1. clean Si(001)-(2×1) terraces separated by rebonded SB steps, reaction AsH2C(CH3)3(g) → AsHC(CH3)3* + H* (dissociative adsorption) at two neighbouring rebonded atoms at a step's foot (bare Si and bare Si), periodic surface cell, 4.73 nm²: r2SCAN+rVV10 (remark: other bonds change too; the steps were kept buckled, though a level form with spins is lower in some methods) ZPE(TS) − ZPE(adsorbed state) -0.09 eV, ZPE shift of the initial-state adsorption energy (before reaction) 0.04 eV